Compound	Method	N-N bond length within the adsorbate [Å]
N2 adsorbate on PtSi(011) with Si termination, indexed with axes b < a < c	rev-vdW-DF2	1.10